DFT results

| formula | space group | case | method | remark | result |
|---|---|---|---|---|---|
| cubic Na3BiO3 | I-43m | - | r2SCAN meta-GGA | signs depend on the cell's orientation | second-harmonic generation coefficient d14 -0.06 pm/V |
| monoclinic BaPd(PO4)2 | C2/m | evaluated at temperature T = 300 K | r2SCAN meta-GGA | - | % of heat-carrying phonon scattering from 4ph processes 11; 100 × κC/(κP + κC) 9 |
| tetragonal CaAu2ZnAl | I-4m2 | gold-197 Mössbauer spectra | r2SCAN meta-GGA | - | Au quadrupole splitting -1.55 mm/s; Vzz(Au) -14.1 ×10²¹ V/m²; Au quadrupolar asymmetry parameter ηQ 0.51 |
| Hf2ON2 | P1 | Nb on Hf's site, site 1a at 0.0 0.51 0.5, in the growth that favours it most | r2SCAN with HSE06 band edges | further charges may be stable | formation energy in the +1 charge state with the Fermi level at the valence band maximum -1.48 eV; formation energy in the 0 charge state with the Fermi level at the valence band maximum 1.28 eV; formation energy in the -1 charge state with the Fermi level at the valence band maximum 4.42 eV; formation energy in the -2 charge state with the Fermi level at the valence band maximum 7.43 eV; formation energy in the -3 charge state with the Fermi level at the valence band maximum 10.79 eV |
| rhombohedral calcium manganite | R-3 | - | r2SCAN + spin-orbit coupling | - | Mn orbital magnetic moment (spin quantization axis along c) -0.014 μ_B; orbital moment per Mn atom (M ∥ a) -0.015 μ_B |
| tetragonal KAgO | I4/mmm | point defect Ba(K), at the allowed chemical potentials that minimize its formation energy | r2SCAN with HSE06 band edges | further charges may be stable | formation energy in the +1 charge state with the Fermi level at the valence band maximum -0.91 eV |
| hexagonal Ba5Sb3 | P63/mcm | - | HSE06 hybrid DFT | - | computed bandgap 0.58 eV |
| orthorhombic CaGe2O5 | Pbam | point defect V(Ca), at the allowed chemical potentials that minimize its formation energy | r2SCAN with HSE06 band edges | - | formation energy in the +4 charge state with the Fermi level at the valence band maximum 0.79 eV |
| PtSn4 in contact with SiGe(110) | - | - | r2SCAN with HSE06 band edges | this method failed its lab check | electron injection barrier 0.78 eV; hole injection barrier 0.26 eV |
| orthorhombic Sc3Ir4P4 | Immm | - | r2SCAN meta-GGA | - | Vzz(Ir) -8.71 ×10²¹ V/m²; Ir quadrupolar asymmetry parameter ηQ 0.35; Ir quadrupolar coupling magnitude 172 MHz; highest NQR transition frequency for Ir 87.7 MHz |
| orthorhombic VRh2Pt | Amm2 | - | r2SCAN meta-GGA | - | Vzz(Pt) 3.98 ×10²¹ V/m²; Pt quadrupolar asymmetry parameter ηQ 0.59 |
| tetragonal Nb2IrPd | P4/mmm | iridium-193 Mössbauer spectra | r2SCAN meta-GGA | - | Ir quadrupole splitting 0.59 mm/s; Vzz(Ir) 3.85 ×10²¹ V/m²; Ir quadrupolar asymmetry parameter ηQ 0.00 |